Computed values

| Crystal | Symmetry | System | Functional | Remark | DOS near E_F (about ±0.4 eV) [states/eV per atom] |
|---|---|---|---|---|---|
| Mg2Ni3In | No. 194 | neutral antisite Mg on the In sublattice, 36-atom cell | HISS | - | 0.372 |
| TiAl5 | No. 65 | neutral Ti vacancy, 36-atom cell | TM | - | 0.512 |
| Ca2Pt3CuAl4 | No. 115 | neutral Al vacancy (site 1 of 3), 30-atom cell | r²SCAN | - | 0.441 |
| 6R-CaSi2 | - | neutral interstitial H atom, 24-atom cell | GGA-PBEsol | doubtful | 0.248 |